DFT results

crystal & space group & theory & film's extinction coefficient k at 365 nm & film's refractive index n at 365 nm \\
\hline
WGaSi & P4/nmm & r²SCAN, with independent particles & 2.09 & 3.66 \\
CdAl$_2$SnSb$_4$ & I-4 & r²SCAN+rVV10 with the gap of HSE06, with independent particles & 2.09 & 4.15 \\